Computed values

wurtzite GaN [P63mc], Mn on Ga's site, charge +2, spin 1, about C3v symmetry, nucleus: Ga with 4 N at 1.94 to 1.96 Å, 5.53 Å from the atom with the most spin, mean of 3 alike; HSE06 (remark: the isotropic part lacks core polarization); smallest-magnitude principal value of the ⁶⁹Ga hyperfine tensor 1.88 MHz; intermediate-magnitude principal value of the ⁶⁹Ga hyperfine tensor 1.91 MHz; gallium-69 hyperfine parameter along the principal axis of strongest coupling 2.27 MHz